At the DFT-r2SCAN level, a free-standing wire, 1.73 nm across and running along [111], of columbium (Nb) in Im-3m (37 atoms per unit cell) (remark: magnetic here, unlike the bulk, perhaps spuriously; functionals differ widely on its moments; its moments gain little, and may vanish with more k-points; another spin state competes) shows a maximum atomic magnetic moment of 0.16 μ_B and a lowest signed atom-resolved magnetic moment (positive along the largest moment) of -0.12 μ_B.